Calculations on an O vacancy with added 2 H near the interface of SiO2 on Si(001) (model 3) (5.6 Å into the amorphous SiO2 from interface 1) with r²SCAN (remark: one site in one model; a metastable level in HSE06; the passivant doesn't stay bonded at the defect; includes a wider rearrangement of the stack; its rebonding leaves an atom further out short of a bond; the defect moves or rebonds away from this site; the same calculation in HSE06 missed its lab check) yield a (+4/+3) charge transition level above the Si VBM of 0.32 eV.
Calculations on a Si vacancy defect near the (001) Si/HfSiO4 interface (8.6 Å into the Si from interface 1, the upper (001) face of Si against HfSiO4, at a site bonded to 4 Si) with HISS (remark: one site in one model; the same calculation in HSE06 missed its lab check) yield a (+1/0) charge transition level above the Si VBM of 0.49 eV.